Simulation summary

When the Zn interstitial in zinc-blende Ge0.5Si0.5 is calculated with DD-RSH-CAM, the shortest Zn–Si bond length, q = +2 is 2.50 angstrom, the shortest Zn–Si bond length, q = +1 is 2.49 angstrom and the shortest Zn–Si bond length, q = 0 is 2.47 angstrom.
When interstitial Zn in β-MoSi2 in P6222 is calculated with DD-RSH-CAM (remark: this charge state isn't settled), the shortest Zn–Si bond length, q = +2 is 2.15 angstrom and the shortest Zn–Si bond length, q = -2 is 2.24 angstrom.